DFT results

r2SCAN+rVV10 gives VO(PO4) in C2/m (remark: elastically unstable) a C11 of 75.9 GPa, a C12 of 34.6 GPa, a C13 of 59.3 GPa, a C22 of 303 GPa, a C23 of 72.2 GPa and a C33 of 281 GPa.
r2SCAN gives Ti2NbAuN in P4/mmm an unscreened plasma frequency of 2.38 eV, a Fermi-surface rms average of v_F of 2.62 ×10⁵ m/s, a product of resistivity and mean free path of 24.5 ×10⁻¹⁶ Ω m², a min. plasma freq. of 2.21 eV, a max. plasma freq. of 2.70 eV and a resistivity scaling figure of merit ρλ for the best axis of 19.9 ×10⁻¹⁶ Ω m².
r2SCAN+U gives Fe2Mo3O12 in P-1 a m_e* (DOS) of 13 m₀, a 300 K effective density of conduction-band states N_C of 1.1e+21 per cm³, a gap to the next-higher conduction band in the same spin channel of 0.04 eV, a hole eff. mass of 32 m₀, a hole density-of-states effective mass of 9.5 m₀ and a N_V (300 K) of 7.4e+20 per cm³.
r2SCAN gives Co2HfGe in Fm-3m an imaginary part of the interband dielectric function at 0.5 eV of 7.7, an imaginary part of the interband dielectric function at 0.75 eV of 6.0, an imaginary part of the interband dielectric function at 1 eV of 6.2, an imaginary part of the interband dielectric function at 1.25 eV of 8.5, an imaginary part of the interband dielectric function at 1.5 eV of 8.6 and an imaginary part of the interband dielectric function at 2 eV of 13.
r2SCAN gives Tl2Ni(CN)4 in P21/c a calculated energy band gap of 2.40 eV.
r2SCAN gives Mo2FeGaN in P4/mmm a mean Mo Bader volume of 14.7 Å3, a mean Fe Bader volume of 11.1 Å3, a mean Ga Bader volume of 14.9 Å3 and a mean N Bader volume of 8.1 Å3.
r2SCAN gives Hf2Ti in Pnma a DOS at the Fermi level of 0.86 per eV per atom.
r2SCAN+rVV10 gives C13H15BrF4N2 in Cc a mean C Bader volume of 8.1 Å3, a mean H Bader volume of 5.9 Å3, a mean N Bader volume of 9.4 Å3, a mean Br Bader volume of 39.7 Å3 and a mean F Bader volume of 15.7 Å3.
r2SCAN predicts that Ca8MgAg2 in Immm has a Ca–Ag nearest-neighbor distance of 3.06 angstrom and a Ca–Mg nearest-neighbor distance of 3.38 angstrom.
r2SCAN gives Ca2Pd3Sn2 in C2/m a L* (CIELAB colour) of 77, a CIE 1976 a* coordinate of 3, a CIE 1976 b* coordinate of 2 and a C* of 4.
r2SCAN+U gives TlBiMn2O6 in R3 an E_hull of 83 meV/atom, a ρ of 8.56 g/cm³ and an E_form (SOC) of -1.474 eV/atom.
r2SCAN gives CaYGa2Al2 in P-3m1 an average interband dielectric loss factor ε″ over the 800–2500 nm band of 23.